Simulation summary

iron diboride (10$\bar{1}$0) (space group P6$_3$/mmc), 9.6 Å slab
functional: r²SCAN
remark: doubtful
surface energy: 2.14 J/m2

IrCo$_3$ (11$\bar{2}$0) (space group P$\bar{6}$m2), 3.9 Å slab
functional: PBEsol
surface energy: 2.91 J/m2

Sc$_3$Ir$_2$Zn (1 1 0) (space group P4/mmm), 6.7 Å slab
functional: HSE06
remark: doubtful: it includes the strain energy of another functional's geometry
surface energy: 1.74 J/m2

YbNi$_4$As$_2$ (0 0 1) (space group P4$_2$/mnm), 5.5 Å slab
functional: PET-OMat-S (machine-learned potential)
surface energy: 1.53 J/m2